{"compound": "Ag1 Cu1 In2 S2 Se2", "space_group": "P1", "method": "HSE06 hybrid DFT", "mean nearest-neighbour (NN) distance of copper for a coordination number of 4 [Å]": 2.414}
{"compound": "Cu1 In1 S1 Se1", "space_group": "Cc", "method": "HSE06 hybrid DFT", "mean nearest-neighbour (NN) distance of copper for a coordination number of 4 [Å]": 2.401}
{"compound": "Ag1 Cu1 Se3 Si1", "space_group": "P2₁", "method": "HSE06 hybrid DFT", "mean nearest-neighbour (NN) distance of copper for a coordination number of 4 [Å]": 2.445, "mean nearest-neighbour (NN) distance of silver for a coordination number of 4 [Å]": 2.669}
{"compound": "Ag1 Cd1 Cu1 S2 Si1 Te2", "space_group": "C2", "method": "HSE06 hybrid DFT", "mean nearest-neighbour (NN) distance of copper for a coordination number of 4 [Å]": 2.476, "mean nearest-neighbour (NN) distance of silver for a coordination number of 4 [Å]": 2.675}
{"compound": "Ag1 Cu1 Ge1 Hg1 S3 Te1", "space_group": "P1", "method": "r2SCAN meta-GGA", "mean nearest-neighbour (NN) distance of copper for a coordination number of 4 [Å]": 2.366}